First-principles data

We ran PBEsol+D3 on monoclinic GeSiO$_4$ (Cc) (remark: doubtful: it includes the strain energy of another functional's geometry) and found that its ΔE relative to the Cm ordered structure (75% unlike pairs) is -2.172 meV/atom.